Calculated properties

Q: What does HSE06 + SOC give for positive charge carriers (holes) in hexagonal BiAgCa (space group P6₃mc)?
A: The Seebeck coefficient at room temperature and a carrier concentration of 1e+18 cm⁻³ is -47 uV/K, the Seebeck coefficient at room temperature and a carrier concentration of 1e+19 cm⁻³ is -43 uV/K and the Seebeck coefficient at room temperature and a carrier concentration of 1e+20 cm⁻³ is 24 uV/K.